Calculated properties

Ni2Ge in P4/nmm was studied in r2SCAN, where its C11 equals 224 GPa, its C12 equals 161 GPa, its C13 equals 134 GPa, its C33 equals 328 GPa, its C44 equals 1.5 GPa and its C66 equals 78.6 GPa.

Within r2SCAN+rVV10, monoclinic BrO<sub>2</sub>Rb<sub>2</sub> in C2/m is found to have a C46 of 1.0 GPa.